Calculated properties

In3Ga2P4As in Cm, Te_P (site 2 of 4), 1/12 substitution; DFT-PBE; lattice constant a 7.259 Å; unit-cell edge length b 4.179 Å; lattice parameter c 17.08 Å; average nearest-neighbor distance at the 4-coordinate dopant site 2.828 Å; relative variation of the volume per atom 3.339 %
half-Heusler ZrCoSb in F-43m, Sn_Sb, 1/8 substitution; DFT-r2SCAN; lattice constant a 6.072 Å; average nearest-neighbor distance at the 4-coordinate dopant site 2.654 Å; relative variation of the volume per atom 0.310 %
MnB2 in P6/mmm, Ti_Mn, 1/8 substitution; DFT-PBE (remark: not the ground state); lattice constant a 2.988 Å; lattice parameter c 2.983 Å; average nearest-neighbor distance at the 12-coordinate dopant site 2.302 Å; relative variation of the volume per atom 1.897 %
ThAu in Cmcm, Hf substituting for Th, 1 in 12; DFT-r2SCAN; lattice constant a 3.842 Å; unit-cell edge length b 11.63 Å; lattice parameter c 4.572 Å; average nearest-neighbor distance at the 7-coordinate dopant site 2.927 Å; relative variation of the volume per atom -2.011 %
CdI2-type HfS2, Cl_S, 5.56% Cl-doped; PBE+D3(BJ); lattice constant a 3.594 Å; lattice parameter c 5.802 Å; average nearest-neighbor distance at the 3-coordinate dopant site 2.675 Å; relative variation of the volume per atom -0.086 %
B6P5As in Cm, Si substituting for P (site 5 of 5), 6.67% Si; DFT-r2SCAN; lattice constant a 10.74 Å; unit-cell edge length b 3.239 Å; lattice parameter c 9.162 Å; average nearest-neighbor distance at the 4-coordinate dopant site 2.014 Å; relative variation of the volume per atom 0.400 %
H2ZnO2 in P-3m1; r²SCAN+D3(BJ); lattice constant a 3.175 Å; lattice parameter c 4.532 Å; mass density 4.172 g/cm³; average distance from each atom to its closest neighbor 1.191 Å; average spacing between neighboring layers 4.532 Å; vs experimental value: a = 3.19, c = 4.65 Å (trigonal C6 type, high-pressure form), density 4 g/cm³ (CdI2 type (C6), high-pressure form, powder, synthesised above 120 kbar at 400 C)
GeSi2C2Sn in I-4m2; DFT-r2SCAN; lattice constant a 3.494 Å; lattice parameter c 15.18 Å; mass density 4.868 g/cm³; average distance from each atom to its closest neighbor 2.084 Å; minimum interatomic distance 2.004 Å
W3MoSi8 in P2/m, Mn_W (site 1 of 2), 1/6 substitution; DFT-PBEsol; lattice constant a 4.490 Å; unit-cell edge length b 4.502 Å; lattice parameter c 7.794 Å; average nearest-neighbor distance at the 10-coordinate dopant site 2.554 Å; relative variation of the volume per atom -1.556 %
Ag2Ga2TeSe3 in Fmm2, Mg_Ga, 1/8 substitution; DFT-r2SCAN; lattice constant a 7.950 Å; unit-cell edge length b 8.274 Å; lattice parameter c 12.81 Å; average nearest-neighbor distance at the 4-coordinate dopant site 2.615 Å; relative variation of the volume per atom 0.548 %
Sc2InAlO6 in R3; DFT-PBEsol; lattice constant a 5.236 Å; lattice parameter c 13.98 Å
Sb4Te5Se in Pm, P_Te (site 5 of 5), 10% P-doped; PBE+D3(BJ); lattice constant a 7.259 Å; unit-cell edge length b 4.142 Å; lattice parameter c 10.07 Å; average nearest-neighbor distance at the 6-coordinate dopant site 2.943 Å; relative variation of the volume per atom -3.808 %
TiSi2 in P21/m; DFT-PBEsol; lattice constant a 3.517 Å; unit-cell edge length b 3.556 Å; lattice parameter c 6.901 Å; mass density 4.141 g/cm³; average distance from each atom to its closest neighbor 2.486 Å; mean bond length at the Si site for 8-fold coordination 2.576 Å; vs experimental value: TiSi2 (orthorhombic, pseudo-tetragonal): density 3.85 g/cm³ (X-ray density)
NaKH2 in P4/mmm; DFT-PBEsol; lattice constant a 3.712 Å; lattice parameter c 5.239 Å; mass density 1.475 g/cm³; average distance from each atom to its closest neighbor 2.620 Å; mean bond length at the H site for 6-fold coordination 2.623 Å
CdZnTe2 in R3m; DFT-PBEsol; lattice constant a 4.421 Å; lattice parameter c 21.80 Å; mass density 5.846 g/cm³; average distance from each atom to its closest neighbor 2.670 Å; minimum interatomic distance 2.622 Å
CaCl2 in Fm-3m; DFT-PBEsol; lattice constant a 6.619 Å; mass density 2.542 g/cm³; average distance from each atom to its closest neighbor 2.866 Å; minimum interatomic distance 2.866 Å; vs experimental value: CaCl2 (Pnnm): density 2.16 g/cm³ (298 K)
SrCaTi2O6 in Cmcm; DFT-PBEsol; lattice constant a 7.690 Å; unit-cell edge length b 7.721 Å; lattice parameter c 7.718 Å
CsLi2Cl3 in Cmcm; DFT-PBEsol; lattice constant a 9.514 Å; unit-cell edge length b 11.43 Å; lattice parameter c 5.770 Å
LiAsSe2 in C2/m, P_As, 1/8 substitution; DFT-PBEsol; lattice constant a 7.620 Å; unit-cell edge length b 7.668 Å; lattice parameter c 5.580 Å; average nearest-neighbor distance at the 3-coordinate dopant site 2.351 Å; relative variation of the volume per atom -0.531 %
CoSi2 in R-3m, with -2.25% equibiaxial strain applied parallel to (111); DFT-PBEsol; lattice constant a 3.672 Å; lattice parameter c 9.393 Å
NbMoS4 in Cm; PBE+D3(BJ); lattice constant a 11.89 Å; unit-cell edge length b 3.226 Å; lattice parameter c 11.19 Å; mass density 4.966 g/cm³; average distance from each atom to its closest neighbor 2.421 Å; conventional-cell β 99.06 deg
ZnSnPAs in R3m; DFT-PBE; lattice constant a 4.134 Å; lattice parameter c 20.05 Å; mass density 4.869 g/cm³; average distance from each atom to its closest neighbor 2.488 Å; minimum interatomic distance 2.444 Å
WMoS3Te in P3m1, Ga_W (next to 3 S and 3 Te), 1/6 substitution; PBE+D3(BJ); lattice constant a 3.231 Å; lattice parameter c 25.17 Å; average nearest-neighbor distance at the 6-coordinate dopant site 2.715 Å; relative variation of the volume per atom 0.905 %
Gd4TiO4Se4 in C2/m, Cl substituting for Se (6-fold site), 25% Cl; DFT-PBEsol; lattice constant a 15.43 Å; unit-cell edge length b 3.761 Å; lattice parameter c 9.723 Å; average nearest-neighbor distance at the 6-coordinate dopant site 3.107 Å; relative variation of the volume per atom 0.011 %
Ag3Sn in P-6m2, Bi_Sn, 11.1% Bi-doped; DFT (LDA); lattice constant a 3.025 Å; lattice parameter c 9.235 Å; average nearest-neighbor distance at the 12-coordinate dopant site 3.042 Å; relative variation of the volume per atom 1.289 %
Ga2Al3As3Sb2 in Cm; DFT-PBEsol; lattice constant a 7.192 Å; unit-cell edge length b 4.152 Å; lattice parameter c 17.14 Å
Ta4W2CN5 in Pm, S_N (site 5 of 5), 1/10 substitution; DFT-r2SCAN; lattice constant a 5.319 Å; unit-cell edge length b 2.927 Å; lattice parameter c 9.084 Å; average nearest-neighbor distance at the 5-coordinate dopant site 2.371 Å; relative variation of the volume per atom 3.939 %
HfNbN2 in P3m1, Ta_Hf, 1/9 substitution; DFT-PBEsol; lattice constant a 3.016 Å; lattice parameter c 5.498 Å; average nearest-neighbor distance at the 6-coordinate dopant site 2.216 Å; relative variation of the volume per atom -0.490 %
SbFeO3 in R3c, Sn_Sb, 1/6 substitution; DFT-PBEsol; lattice constant a 5.477 Å; lattice parameter c 13.68 Å; average nearest-neighbor distance at the 3-coordinate dopant site 2.131 Å; relative variation of the volume per atom -2.606 %
Ba2SrSn3O9 in P4/mmm, Fe_Sn (site 1 of 2), 1/6 substitution; DFT-PBEsol; lattice constant a 4.078 Å; lattice parameter c 12.18 Å; average nearest-neighbor distance at the 6-coordinate dopant site 1.957 Å; relative variation of the volume per atom -2.375 %
CuBiSCl2 in Cmcm, Sn_Bi, 16.7% Sn-doped; PBE+D3(BJ); lattice constant a 4.000 Å; unit-cell edge length b 12.39 Å; lattice parameter c 8.530 Å; average nearest-neighbor distance at the 8-coordinate dopant site 2.980 Å; relative variation of the volume per atom -0.518 %
SnWS2Se2, two-dimensional crystal; DFT-PBE; lattice constant a 3.453 Å; unit-cell edge length b 6.517 Å; average distance from each atom to its closest neighbor 2.498 Å; out-of-plane distance between the outermost atoms 3.271 Å; mean bond length at the Sn site for 6-fold coordination 2.757 Å